Co8Al (space group I4/mmm), FM ordering / r²SCAN / formation energy from the elements: -0.1 eV/atom